First-principles data

formula, symmetry, case, functional, remark, result
pre-reactive complex of the abstraction MoO₂Cl₂ + SiCl₃ → MoO₂Cl + SiCl₄ in the gas phase, -, spin multiplicity 2, PW6B95-D3(BJ)//ωB97X-D3(BJ), not checked against measurements, enthalpy at 298 K relative to the separated reactants -14.4 kJ/mol
amorphous indium gallium zinc oxide with an atomic ratio of In:Ga:Zn = 2:1:3, -, "O atom (bonded to 1 In and 3 Zn; 3.33 Å from the defect) at an O vacancy holding one H (charge +1; as H on metal; the missing O was bonded to 1 In and 2 Zn; nearest metals Zn at 2.0 Å, Zn at 2.2 Å, In at 2.5 Å, Zn at 3.0 Å and In at 3.1 Å)", r2SCAN meta-GGA, such values missed their lab check; a learned potential made the glass, quadrupole coupling C_Q of ¹⁷O 1.91 MHz; field-gradient asymmetry η 0.03
monoclinic AlCu, C2/m, "Ru_Cu, the 4i Cu position whose shortest interatomic distance is 2.49 Å, to Al, lattice parameter β = 125°", r2SCAN meta-GGA, -, relaxation volume (240-site supercell) 3.8 Å³; distance from the defect atom to the nearest Al atom 2.46 Å; displacement of the Ru defect atom from the center of its site 0.09 Å; Bader charge of the Ru defect atom -3.46 e
amorphous indium gallium zinc oxide with an atomic ratio of In:Ga:Zn = 3:1:2, -, "O atom (bonded to 1 In and 2 Ga; 2.07 Å from the defect) at interstitial H (charge +1; as a hydroxyl; nearest metals In at 2.6 Å, In at 2.7 Å, Ga at 2.9 Å, In at 3.0 Å and Ga at 3.1 Å)", LAK on r2SCAN geometries, such values missed their lab check; a learned potential made the glass, quadrupole coupling C_Q of ¹⁷O 4.08 MHz